Simulation summary

PET-OMAD-S (machine-learned potential) predicts that InGa4As3NSb (space group Cm) has a bulk elastic modulus of 68 GPa.

DFT (PBEsol) gives Cd2 In1 K1 Se4 (space group I-42m, #121) (remark: doubtful: it relaxed to a cell whose proportions differ from the given one's by over 8%; without LO-TO splitting) an ω_max(Γ) of 212 cm-1.

DFT (PBEsol) gives As1 In2 P1 (space group P3m1, #156) (+2.4% biaxial strain in the (0001) plane, other dimensions held) a lowest optical phonon frequency at Γ (imaginary shown as negative) of 37.48 cm-1.

rMS-RPBEl gives Mg3 Pb1 Se4 (space group I-42m, #121) an atomic volume of 30.2 Å3/atom.

PET-OMAD-S (machine-learned potential) gives Ge1 Si3 Sn6 (space group R3m, #160) a bulk elastic modulus of 51 GPa.

DFT-LDA predicts that Ge1 Hf2 (space group I4/mcm, #140) has a formation enthalpy of -0.73 eV per atom.

SCAN gives Mg1 Pd6 Y1 (space group P4/mmm, #123) a DOS within ~0.2 eV of EF of 0.871 states/eV per atom.

r2SCAN+SOC predicts that Cd1 Y1 Zn1 Zr1 (space group I4/mmm, #139) has a DOS within ~0.2 eV of EF of 0.837 states/eV per atom.

SevenNet-l3i5 (machine-learned potential) predicts that MnGaAl (space group P42/mmc) has a lowest optical phonon frequency at Γ (imaginary shown as negative) of 97.07 cm-1.

r2SCAN+D3(BJ) predicts that Hf2 S2 Se4 Sn1 (space group P3m1, #156) has a lowest optical phonon frequency at Γ (imaginary shown as negative) of 17.40 cm-1.

HISS gives Co2 Mn1 Pt1 (space group P4/mmm, #123) an atomic volume of 13.8 Å3/atom.

SevenNet-l3i5 (machine-learned potential) gives Nb5Al (space group Cmmm) a bulk elastic modulus of 166 GPa.

rigid-ion Morse (force field) predicts that SrZn3O4 (space group Pm-3m) has a bulk elastic modulus of 116 GPa.

BEEF-vdW gives Pd2 Pt1 Se6 (space group R-3, #148) a DOS within ~0.4 eV of EF of 0.400 states/eV per atom and a frequency of the highest optical mode at Γ in the computed cell of 214.3 cm-1.

rev-vdW-DF2 gives SrSe3 (space group Pc) a calculated min. direct gap of 0.424 eV.

SCAN+rVV10 predicts that Pb2 S3 Te1 Zn2 (space group Pm, #6) has an atomic volume of 25.9 Å3/atom.